Computed values

When As2 Ga2 In2 P1 Sb1 (Pmm2) is calculated with DFT (LDA), the energy of mixing from In4PAs2Sb and Ga4PAs2Sb in the Pmm2 structure is 19.38 meV/atom.
When As2 Ga1 In3 P1 Sb1 (Pm) is calculated with hybrid DFT (HSE06) (remark: doubtful: it includes the strain energy of another functional's geometry), the energy of mixing from In4PAs2Sb and Ga4PAs2Sb in the Pmm2 structure is 10.48 meV/atom.